Formula	Symmetry	Method	CIELAB lightness L*	a* value	CIELAB yellow-blue coordinate b*	CIELAB chroma
La4Bi2AsS	Imma	r²SCAN+rVV10	64	-2	-4	5